ordered Hg0.25Zn0.75Te0.5S0.5 in Cm was studied in r²SCAN+D3(BJ) (remark: doubtful), where its directional harmonic mean hole mass ⟨1/m_h*⟩⁻¹ equals 0.468 mₑ. Within rev-vdW-DF2, Zr3SSe5 in P31m is found to have a formation energy per atom of -1.47 eV atom⁻¹.